Simulation summary

crystal  symmetry  system  theory  remark  result
TaFePb2O6  Fm-3m  +2% axial strain in the [111] direction  r²SCAN  not the ground state  net magnetic moment μ 0.50 Bohr magnetons per atom
Bi3TlSc2  P-6m2  -  PBE  -  density 8.186 g/cm³; mean nearest-neighbour (NN) spacing 3.052 angstrom; lattice parameter along the a axis 4.642 angstrom; lattice parameter c 10.02 angstrom; mean distance d_avg of the 8 nearest atoms from the Tl site 3.347 angstrom
Mo3WO12  Pm  -1.5% axial strain in the [100] direction  rVV10  -  longest Mo bond length in the first coordination shell 2.105 angstrom; mean strain normal to the load axis 0.490 %
MgMnS2  P-4m2  -  HSE06  -  calculated energy band gap 3.97 eV
SnZrS4  -  2D slab  HSEsol  -  ionisation energy 7.26 eV
SbAs  R3m  +4.5% [11-20]/[0001] shear strain  PBEsol  -  minimum optical phonon frequency ω_min at the Γ point (imaginary modes negative) 103.0 cm^-1
Nb2YLaO8  C2  -  PBEsol  doubtful  electron band mass 1.27 m₀
SnPbCs2Br6  P4/mmm  +1.2% (110) biaxial strain  PBE0  -  calculated energy band gap 2.50 eV